First-principles data

| formula | symmetry | case | theory | remark | substitution energy E_sub [eV] |
|---|---|---|---|---|---|
| ZrMoN2 | P-6m2, no. 187 | C-for-N substitution, substitution level 1/18 | DFT (PBEsol) | - | 0.9 |
| WSiC2 | P3m1, no. 156 | B-for-C substitution (next to 4 Si), substitution level 1/16 | LAK | doubtful: it includes the strain energy of another functional's geometry | 1.1 |
| CdZnTe2 | R3m, no. 160 | I-for-Te substitution (next to 3 Cd and 1 Zn), substitution level 1/14 | DFT (PBE) | - | 0.8 |
| aluminum tantalate (AlTaO4) | Cmmm, no. 65 | Si-for-Al substitution, substitution level 1/4 | DFT (r2SCAN) | - | 1.9 |
| copper indium sulfide (CuInS2) | P63/mmc, no. 194 | Ge-for-In substitution, substitution level 1/8 | DFT (PBEsol) | - | 1.2 |
| HfCoNiSi2 | C2/m, no. 12 | Ga-for-Si substitution (next to 3 Co, 1 Ni and 1 Si), substitution level 1/12 | optB86b-vdW | doubtful: it includes the strain energy of another functional's geometry | 1.1 |
| WMo3Ge4Si4 | P4mm | Bi substituting for Si (next to 3 Ge, 3 Mo, 2 Si and 2 W), 1 in 8 | PET-OMAD-S (machine-learned potential) | - | 3.3 |
| NiRu3Al4 | Im-3m, no. 229 | Co-for-Ni substitution, substitution level 1/4 | DFT (r2SCAN) | - | 0.6 |
| cubic strontium titanate | - | Pb-for-Sr substitution, substitution level 1/7 | SevenNet-0 (machine-learned potential) | - | 4.2 |
| 3R-molybdenum diselenide | R3m, no. 160 | P-for-Se substitution (site 1 of 2), 1-in-24 doping, with -0.75% equibiaxial strain parallel to (0001) | PET-OMat-S+D3(BJ) (machine-learned potential) | - | 0.9 |
| 6H-SiC | P63mc | P substituting for Si (site 2 of 3), 1 in 24 | SevenNet-0 (machine-learned potential) | - | 0.9 |
| Ti3Pd5 | P4/mmm, no. 123 | Au-for-Pd substitution (next to 5 Pd and 5 Ti), substitution level 1/20 | DFT (r2SCAN) | doubtful: it includes the strain energy of another functional's geometry | 0.1 |
| PtNiCuAl3 | R3m, no. 160 | Ge-for-Ni substitution, substitution level 1/4 | optB86b-vdW | doubtful: it includes the strain energy of another functional's geometry | -0.7 |
| In2GaN2As | C2 | Se substituting for N (next to 2 Ga and 2 In), 1 in 10 | DFT (r2SCAN) | doubtful: it includes the strain energy of another functional's geometry | -1.2 |
| InGaPAs | R3m, no. 160 | Si-for-P substitution, substitution level 1/7 | PBEsol+D3(BJ) | doubtful: it includes the strain energy of another functional's geometry | 1.7 |
| HfTiS2Se2 | Pm, no. 6 | P-for-S substitution (next to 2 Hf and 1 Ti), substitution level 1/8 | PBE+D3(BJ) | - | 2.2 |